tetragonal RuNiCuAl (P4mm, No. 99) / GGA-PBEsol / lattice constant a 2.732 Å / density 8.523 g/cm³ / mean distance to the nearest neighbour 2.488 Å